Task: estimate the PBEsol result for a neutral F interstitial in Hf2Pt2Se5Te3 [Pm] (24-atom cell).
Answer: electronic DOS in a window of about ±0.4 eV centered on the Fermi energy 0.239 states/eV per atom